1. amorphous In-Zn-O with In:Zn = 1:5, O atom (bonded to 3 Zn; to 4 Zn without the defect; 2.48 Å from the defect) at interstitial H (charge +1; as a hydroxyl; nearest metals Zn at 2.2 Å, Zn at 2.3 Å, Zn at 2.5 Å, Zn at 2.8 Å and Zn at 2.9 Å): LAK on r2SCAN geometries (remark: such values missed their lab check; a learned potential made the glass) ¹⁷O C_Q 3.84 MHz
2. amorphous In-Ga-O with In:Ga = 1:2, O atom (bonded to 3 Ga; 2.92 Å from the defect) at interstitial H (charge +1; as a hydroxyl; nearest metals Ga at 2.6 Å, Ga at 2.6 Å, Ga at 2.7 Å, Ga at 3.1 Å and In at 3.3 Å): LAK on r2SCAN geometries (remark: such values missed their lab check; a learned potential made the glass; includes a lasting rearrangement of the glass) ¹⁷O C_Q 4.87 MHz
3. amorphous In-Zn-O with In:Zn = 5:1, O atom (bonded to 3 In; 3.70 Å from the defect) at an O vacancy (charge +2; the missing O was bonded to 3 In; nearest metals In at 2.1 Å, In at 2.1 Å, In at 2.7 Å, Zn at 3.0 Å and In at 3.8 Å): LAK on r2SCAN geometries (remark: such values missed their lab check; a learned potential made the glass) ¹⁷O C_Q 4.13 MHz
4. amorphous oxide with a metal composition of In:Ga:Zn = 5:1:3, O atom (bonded to 1 In, 1 Ga and 2 Zn; 3.21 Å from the defect) at an O vacancy holding one H (charge -1; as H on metal; the missing O was bonded to 2 In and 2 Zn; nearest metals In at 1.7 Å, In at 2.0 Å, Zn at 2.3 Å, Zn at 2.9 Å and Ga at 3.6 Å): r²SCAN (remark: such values missed their lab check; a learned potential made the glass; it may ionize in a larger cell; metals trap two of the electrons, and in HSE06 such forms are almost never as stable as charge +1) ¹⁷O C_Q -3.40 MHz, quadrupolar asymmetry parameter η$_{Q}$ 0.48
5. amorphous Ga-Zn-O with Ga:Zn = 1:2, O atom (bonded to 1 Ga and 2 Zn; 2.81 Å from the defect) at interstitial H (charge -1; as a hydroxyl; nearest metals Zn at 2.4 Å, Zn at 2.4 Å, Zn at 2.7 Å, Zn at 2.9 Å and Ga at 3.3 Å): r²SCAN (remark: such values missed their lab check; a learned potential made the glass; metals trap two of the electrons, and in HSE06 such forms are almost never as stable as charge +1; includes a lasting rearrangement of the glass) ¹⁷O C_Q 3.86 MHz, quadrupolar asymmetry parameter η$_{Q}$ 0.43
6. amorphous Ga-Zn-O with Ga:Zn = 1:5, O atom (bonded to 1 Ga and 3 Zn; 2.91 Å from the defect) (the higher in coupling of 2 such) at interstitial H (charge -1; as a hydroxyl; nearest metals Ga at 2.2 Å, Ga at 2.5 Å, Zn at 2.6 Å, Zn at 2.6 Å and Zn at 2.9 Å): LAK on r2SCAN geometries (remark: such values missed their lab check; a learned potential made the glass; it may ionize in a larger cell; metals trap two of the electrons, and in HSE06 such forms are almost never as stable as charge +1) ¹⁷O C_Q 2.83 MHz
7. amorphous oxide with a metal composition of In:Ga:Zn = 1:4:1, O atom (bonded to 1 In, 2 Ga and 1 Zn at 1.88 to 2.19 Å), defect-free, quenched sample 7: HSE06 on r2SCAN geometries (remark: such values missed their lab check; a learned potential made the glass) ¹⁷O C_Q -3.06 MHz
8. amorphous In-Ga oxide (In:Ga = 2:1), O atom (bonded to 3 In and 1 Ga; 2.56 Å from the defect) at an O vacancy holding one H (charge -1; as H on metal; the missing O was bonded to 1 In and 2 Ga; nearest metals Ga at 1.7 Å, Ga at 1.9 Å, In at 1.9 Å, In at 3.2 Å and In at 3.3 Å): HSE06 on r2SCAN geometries (remark: such values missed their lab check; a learned potential made the glass; it may ionize in a larger cell; metals trap two of the electrons, and in HSE06 such forms are almost never as stable as charge +1) ¹⁷O C_Q 1.92 MHz
9. amorphous oxide with a metal composition of In:Ga:Zn = 5:1:6, O atom (bonded to 2 In and 2 Zn; 3.71 Å from the defect) at interstitial H (charge +1; as a hydroxyl; nearest metals In at 2.6 Å, In at 2.7 Å, In at 2.7 Å, Zn at 2.9 Å and Ga at 2.9 Å): r²SCAN (remark: such values missed their lab check; a learned potential made the glass; includes a lasting rearrangement of the glass) ¹⁷O C_Q 6.28 MHz, quadrupolar asymmetry parameter η$_{Q}$ 0.10
10. amorphous oxide with a metal composition of In:Ga:Zn = 2:1:3, O atom (bonded to 2 In, 1 Ga and 1 Zn; 3.85 Å from the defect) at an O vacancy (charge +2; the missing O was bonded to 2 Ga and 1 Zn; nearest metals Ga at 1.4 Å, Zn at 2.2 Å, Ga at 2.5 Å, Zn at 2.7 Å and Zn at 2.8 Å): r²SCAN (remark: such values missed their lab check; a learned potential made the glass; includes a lasting rearrangement of the glass) ¹⁷O C_Q -2.68 MHz, quadrupolar asymmetry parameter η$_{Q}$ 0.81
11. amorphous In-Zn-O with In:Zn = 2:1, O atom (neighbours Zn at 2.04 Å (which has 4 O), In at 2.07 Å (5 O), In at 2.11 Å (5 O), Zn at 2.15 Å (4 O); 3.03 Å from the defect) at interstitial H (charge -1; as H on metal; nearest metals Zn at 1.6 Å, Zn at 2.4 Å, In at 2.7 Å, In at 3.3 Å and In at 3.4 Å): HSE06 on r2SCAN geometries (remark: such values missed their lab check; a learned potential made the glass; usually not the lowest form at this charge) ¹⁷O C_Q 3.22 MHz, quadrupolar asymmetry parameter η$_{Q}$ 0.74
12. amorphous In2O3, O atom (bonded to 4 In; 3.65 Å from the defect) (the higher in coupling of 2 such) at interstitial H (charge -1; as a hydroxyl; nearest metals In at 2.5 Å, In at 2.6 Å, In at 2.6 Å, In at 2.7 Å and In at 3.0 Å): LAK on r2SCAN geometries (remark: such values missed their lab check; a learned potential made the glass; it may ionize in a larger cell; metals trap two of the electrons, and in HSE06 such forms are almost never as stable as charge +1; includes a lasting rearrangement of the glass) ¹⁷O C_Q 1.64 MHz
13. amorphous Ga2O3, O atom (bonded to 3 Ga; 3.85 Å from the defect) (the lower in coupling of 2 such) at an O vacancy (charge +2; the missing O was bonded to 3 Ga; nearest metals Ga at 1.7 Å, Ga at 2.1 Å, Ga at 2.8 Å, Ga at 3.1 Å and Ga at 3.6 Å): LAK on r2SCAN geometries (remark: such values missed their lab check; a learned potential made the glass; includes a lasting rearrangement of the glass) ¹⁷O C_Q 5.08 MHz
14. amorphous In-Ga-Zn oxide (In:Ga:Zn = 3:1:1), O atom (bonded to 2 In and 1 Zn; 2.64 Å from the defect) at an O vacancy with one H 3.4 Å away (charge -1; as H on metal; the missing O was bonded to 2 In, 1 Ga and 1 Zn; the metals nearest to the vacant site are In at 1.9 Å, In at 1.9 Å, In at 2.5 Å, Zn at 2.5 Å and Ga at 3.3 Å): HSE06 on r2SCAN geometries (remark: such values missed their lab check; a learned potential made the glass; metals trap two of the electrons, and in HSE06 such forms are almost never as stable as charge +1) ¹⁷O C_Q 4.80 MHz
15. amorphous In-Ga-O with In:Ga = 1:5, O atom (neighbours Ga at 1.83 Å (which has 4 O), Ga at 1.97 Å (5 O), In at 2.07 Å (4 O); 2.43 Å from the defect) at an O vacancy holding one H (charge +1; as H on metal; the missing O was bonded to 1 In and 2 Ga; nearest metals Ga at 1.7 Å, In at 2.2 Å, Ga at 2.8 Å, Ga at 3.0 Å and Ga at 3.3 Å): r²SCAN (remark: such values missed their lab check; a learned potential made the glass; includes a lasting rearrangement of the glass) ¹⁷O C_Q 5.67 MHz, quadrupolar asymmetry parameter η$_{Q}$ 0.58
16. amorphous oxide with a metal composition of In:Ga:Zn = 1:1:4, O atom (bonded to 1 In, 1 Ga and 2 Zn; to 1 Ga and 3 Zn without the defect; 2.77 Å from the defect) at interstitial H (charge -1; as H on metal; nearest metals Zn at 1.6 Å, Zn at 1.7 Å, Ga at 3.0 Å, Ga at 3.1 Å and Zn at 3.6 Å): HSE06 on r2SCAN geometries (remark: such values missed their lab check; a learned potential made the glass; usually not the lowest form at this charge) ¹⁷O C_Q -3.34 MHz
17. amorphous In-Ga-Zn oxide (In:Ga:Zn = 3:2:1), O atom (bonded to 2 In and 2 Zn; 3.79 Å from the defect) at an O vacancy (charge 0; the missing O was bonded to 2 In, 1 Ga and 1 Zn; nearest metals Ga at 1.5 Å, In at 2.1 Å, In at 2.6 Å, Zn at 2.9 Å and Zn at 3.0 Å): HSE06 on r2SCAN geometries (remark: such values missed their lab check; a learned potential made the glass) ¹⁷O C_Q 2.79 MHz
18. amorphous oxide with a metal composition of In:Ga:Zn = 4:1:1, O atom (neighbours In at 2.04 Å (which has 4 O), In at 2.07 Å (5 O), In at 2.15 Å (5 O); 2.82 Å from the defect) at interstitial H (charge -1; as H on metal; nearest metals Zn at 1.7 Å, In at 1.8 Å, Ga at 2.8 Å, In at 3.3 Å and In at 3.4 Å): r²SCAN (remark: such values missed their lab check; a learned potential made the glass; usually not the lowest form at this charge) ¹⁷O C_Q 5.18 MHz, quadrupolar asymmetry parameter η$_{Q}$ 0.43
19. amorphous In-Ga oxide (In:Ga = 1:1), O atom (bonded to 3 In; 3.98 Å from the defect) at interstitial H (charge +1; as a hydroxyl; nearest metals Ga at 2.4 Å, In at 2.6 Å, In at 2.6 Å, In at 2.7 Å and In at 2.9 Å): r²SCAN (remark: such values missed their lab check; a learned potential made the glass) ¹⁷O C_Q 5.94 MHz, quadrupolar asymmetry parameter η$_{Q}$ 0.50
20. amorphous oxide with a metal composition of In:Ga:Zn = 2:3:1, O atom (bonded to 2 In and 2 Ga; 3.38 Å from the defect) at interstitial H (charge +1; as a hydroxyl; nearest metals Ga at 2.4 Å, Ga at 2.5 Å, Ga at 2.9 Å, Ga at 2.9 Å and In at 3.4 Å): r²SCAN (remark: such values missed their lab check; a learned potential made the glass) ¹⁷O C_Q -3.77 MHz, quadrupolar asymmetry parameter η$_{Q}$ 0.40
21. amorphous oxide with a metal composition of In:Ga:Zn = 1:3:6, O atom (bonded to 4 Zn at 1.95 to 2.12 Å), defect-free, quenched sample 7: r²SCAN (remark: such values missed their lab check; a learned potential made the glass) ¹⁷O C_Q 4.38 MHz, quadrupolar asymmetry parameter η$_{Q}$ 0.21
22. amorphous In-Ga-O with In:Ga = 3:1, O atom (bonded to 1 In and 2 Ga at 1.92 to 2.13 Å), defect-free, quenched sample 7: r²SCAN (remark: such values missed their lab check; a learned potential made the glass) ¹⁷O C_Q 2.70 MHz, quadrupolar asymmetry parameter η$_{Q}$ 0.25
23. amorphous Ga-Zn-O with Ga:Zn = 2:1, O atom (bonded to 3 Ga; 2.71 Å from the defect) at an O vacancy with one H 2.2 Å away (charge -1; as H on metal; the missing O was bonded to 2 Ga and 1 Zn; the metals nearest to the vacant site are Ga at 1.2 Å, Zn at 1.9 Å, Ga at 2.4 Å, Ga at 2.7 Å and Zn at 3.1 Å): r²SCAN (remark: such values missed their lab check; a learned potential made the glass; metals trap two of the electrons) ¹⁷O C_Q 6.40 MHz, quadrupolar asymmetry parameter η$_{Q}$ 0.24
24. amorphous Ga-Zn-O with Ga:Zn = 1:1, O atom (bonded to 3 Ga; 3.38 Å from the defect) at an O vacancy (charge 0; the missing O was bonded to 3 Ga; nearest metals Ga at 1.6 Å, Ga at 1.7 Å, Ga at 2.4 Å, Zn at 3.0 Å and Zn at 3.4 Å): LAK on r2SCAN geometries (remark: such values missed their lab check; a learned potential made the glass) ¹⁷O C_Q 4.86 MHz
25. amorphous oxide with a metal composition of In:Ga:Zn = 1:2:1, O atom (bonded to 1 In, 2 Ga and 1 Zn; 2.86 Å from the defect) at an O vacancy holding two H (charge 0; as two H on metals; the missing O was bonded to 1 In, 1 Ga and 1 Zn; nearest metals Zn at 1.8 Å, Ga at 2.1 Å, In at 2.6 Å, Ga at 3.1 Å and Ga at 3.2 Å): r²SCAN (remark: such values missed their lab check; a learned potential made the glass) ¹⁷O C_Q 2.63 MHz, quadrupolar asymmetry parameter η$_{Q}$ 0.67
26. amorphous Ga-Zn oxide (Ga:Zn = 5:1), O atom (bonded to 1 Ga and 2 Zn at 1.89 to 1.95 Å), defect-free, quenched sample 3: HSE06 on r2SCAN geometries (remark: such values missed their lab check; a learned potential made the glass) ¹⁷O C_Q 3.45 MHz
27. low-density a-InGaZnO$_{4}$ model with ρ = 5.53 g·cm⁻³, O atom (bonded to 1 In, 1 Ga and 1 Zn; to 2 In, 1 Ga and 1 Zn without the defect; 3.38 Å from the defect) at an O vacancy with one H 3.2 Å away (charge -1; as H on metal; the missing O was bonded to 3 In and 1 Ga; the metals nearest to the vacant site are Zn at 1.4 Å, In at 1.8 Å, In at 2.3 Å, Ga at 3.0 Å and Ga at 3.5 Å): LAK on r2SCAN geometries (remark: such values missed their lab check; a learned potential made the glass; metals trap two of the electrons, and in HSE06 such forms are almost never as stable as charge +1; includes a lasting rearrangement of the glass; the sign means little, as η is near 1) ¹⁷O C_Q 3.28 MHz
28. amorphous In-Zn-O with In:Zn = 1:1, O atom (bonded to 1 In and 2 Zn; to 2 In and 2 Zn without the defect; 3.00 Å from the defect) at an O vacancy (charge +2; the missing O was bonded to 1 In and 2 Zn; nearest metals Zn at 2.0 Å, Zn at 2.1 Å, In at 2.2 Å, Zn at 3.4 Å and Zn at 3.6 Å): HSE06 on r2SCAN geometries (remark: such values missed their lab check; a learned potential made the glass) ¹⁷O C_Q 4.24 MHz
29. amorphous In-Ga-Zn oxide (In:Ga:Zn = 1:1:2), O atom (bonded to 1 In, 1 Ga and 1 Zn at 1.80 to 2.25 Å), defect-free, quenched sample 7: HSE06 on r2SCAN geometries (remark: such values missed their lab check; a learned potential made the glass) ¹⁷O C_Q 5.11 MHz
30. amorphous oxide with a metal composition of In:Ga:Zn = 10:1:1, O atom (bonded to 3 In and 1 Zn at 2.17 to 2.25 Å), defect-free, quenched sample 5: HSE06 on r2SCAN geometries (remark: such values missed their lab check; a learned potential made the glass) ¹⁷O C_Q 4.00 MHz